compound & space group & functional & remark & magnetization M [μB per atom] \\
\hline
U2TiC2 & Cmce & DFT (r2SCAN) & - & 0.00 \\
Rb$_2$CaMn$_4$P$_4$ & No. 139 & r2SCAN+rVV10 & - & 0.00 \\
Al$_2$Sn$_2$O$_5$ & No. 4 & r2SCAN+rVV10 & - & 0.00 \\
BiRhRuO$_6$ & No. 99 & r2SCAN+rVV10 & - & 0.17 \\
V6ZnSn & Pm-3 & DFT (r2SCAN) & - & 0.00 \\
Hf$_2$TaC & No. 2 & DFT (r2SCAN) & - & 0.00 \\
scheelite-type YVO4 & I41/a & DFT (r2SCAN) & - & 0.00 \\
V7Mn5C4 & P4/mmm & DFT-PBEsol & - & 0.14 \\
LiMg3Sb3 & P21/m & r2SCAN+rVV10 & - & 0.00 \\
CaMgO$_2$ & No. 166 & r2SCAN+rVV10 & - & 0.00 \\
AlCrO$_4$F & No. 12 & r2SCAN+rVV10 & - & 0.00 \\
Ti$_6$Mn$_9$Ga$_2$Si & No. 20 & DFT (r2SCAN) & the magnetic order is undecided & 0.24 \\
Mn3RhH & Ama2 & DFT (r2SCAN) & - & 0.00 \\
Al$_3$CO$_2$ & No. 14 & r2SCAN+rVV10 & - & 0.00 \\
Y$_2$Mo$_2$O$_7$ pyrochlore & - & DFT (r2SCAN) & - & 0.36 \\
MgCoCuZn2As3 & C2/m & r2SCAN+rVV10 & - & 0.00 \\
LiPt2Al & I4/mmm & DFT (r2SCAN) & - & 0.00 \\
TiF$_4$ & No. 19 & r2SCAN+U+rVV10 & - & 0.00 \\
Na$_2$Ti$_5$Se$_8$ & No. 12 & DFT (r2SCAN) & - & 0.40 \\
TcCo2Zn & I4/mmm & DFT-PBEsol & - & 0.15 \\
Cu$_3$Zn$_3$In & No. 166 & DFT (r2SCAN) & - & 0.00 \\
In$_3$F$_5$ & No. 6 & r2SCAN+rVV10 & - & 0.00 \\
HfRhAg$_3$O$_5$ & P31m & DFT (r2SCAN) & - & 0.00 \\
FeHf2ZrN5 & Cmc21 & DFT (r2SCAN) & - & 0.00 \\
ThC & No. 166 & DFT (r2SCAN) & - & 0.00 \\
Co$_{13}$Ga$_3$ & No. 38 & DFT (r2SCAN) & - & 1.34 \\
Zr2MoO7 & P4/mbm & r2SCAN+rVV10 & - & 0.00 \\
Te2S6 & P21/c & r2SCAN+rVV10 & - & 0.00 \\
CrNbO$_5$ & No. 5 & r2SCAN+U+rVV10 & - & 0.00 \\
Fe$_3$NS$_2$ & No. 119 & DFT (r2SCAN) & the magnetic order is undecided & 0.00 \\
Nb8Fe7IrSb8 & Imm2 & DFT (r2SCAN) & the magnetic order is undecided & 0.04 \\
Ta3Mo12Co & Pm-3m & DFT (r2SCAN) & - & 0.00 \\